{"compound": "gaseous Mo(tBu)F5", "system": "name: (tert-butyl)pentafluoromolybdenum", "method": "ωB97M-V//ωB97X-D3(BJ)", "C 2p character of the vertically ionized orbital [%]": 38, "Mo 4d character of the vertically ionized orbital [%]": 28, "F 2p character of the vertically ionized orbital [%]": 16, "H 1s character of the vertically ionized orbital [%]": 12, "root-mean-square radius of the orbital emptied on vertical ionisation [angstrom]": 1.9}
{"compound": "gaseous CF3CH=CF2", "system": "name: 1,1,3,3,3-pentafluoropropene", "method": "ωB97M-V//ωB97X-D3(BJ)", "C 2p character of the vertically ionized orbital [%]": 71, "F 2p character of the vertically ionized orbital [%]": 23, "proportion of the orbital vacated on vertical ionisation lying outside the occupied shells of the free atoms [%]": 6, "root-mean-square radius of the orbital emptied on vertical ionisation [angstrom]": 1.4}
{"compound": "gaseous GaMe2F", "system": "name: fluorodimethylgallium", "method": "ωB97M-V//ωB97X-D3(BJ)", "C 2p character of the vertically ionized orbital [%]": 72, "F 2p character of the vertically ionized orbital [%]": 9, "Ga 4p character of the vertically ionized orbital [%]": 7, "H 1s character of the vertically ionized orbital [%]": 5, "root-mean-square radius of the orbital emptied on vertical ionisation [angstrom]": 2.0}
{"compound": "gaseous Ga(C5Me5)Me2", "system": "name: dimethyl(pentamethylcyclopentadienyl)gallium", "method": "ωB97M-V//ωB97X-D3(BJ)", "C 2p character of the vertically ionized orbital [%]": 84, "H 1s character of the vertically ionized orbital [%]": 9, "root-mean-square radius of the orbital emptied on vertical ionisation [angstrom]": 2.1}